Computed values

With DD-PBE0 on HSE06 geometries, we obtain for a complex of a Mn substitutional on Ga and a Mg substitutional on Ga in wurtzite gallium mononitride [P6_3mc, no. 186] (charge -1, spin 2, about Cs symmetry, nucleus: Ga with 4 N at 1.92 to 1.95 Å, 3.21 Å from the atom with the most spin, mean of 2 alike) (remark: the isotropic part lacks core polarization) a ⁶⁹Ga isotropic hyperfine coupling of 13.9 MHz and an axial hyperfine coupling constant b of ⁶⁹Ga (with A∥ = a + 2b) of 0.93 MHz. With DD-PBE0 on HSE06 geometries, we obtain for As on Ga's site next to a vacancy of Ga in zinc-blende GaAs [F-43m] (charge -2, spin 1/2, about Cs symmetry, nucleus: Ga with 4 As at 2.45 to 2.46 Å, 6.11 Å from the atom with the most spin, mean of 2 alike) (remark: the isotropic part lacks core polarization) a ⁶⁹Ga isotropic hyperfine coupling of 60.8 MHz and an axial hyperfine coupling constant b of ⁶⁹Ga (with A∥ = a + 2b) of 1.55 MHz.